TiHfGe in P4/nmm, No. 129
functional: rMS-RPBEl
density of electronic states g(E) within roughly 0.4 eV on either side of the Fermi level: 0.751 states/eV per atom

ordered Ta0.5Nb0.5S2 in P3m1, No. 156, (2,2) superlattice
functional: r²SCAN+D3(BJ)
formation energy per atom: -1.3 eV/atom

In2Ag2La in I4/mmm, No. 139
functional: PET-OMat-S (machine-learned potential)
formation energy per atom: -0.3 eV/atom

KCsCAs2 in Cm, No. 8, (1,1) superlattice
functional: AFQMC
cohesive energy: 3.061 eV/atom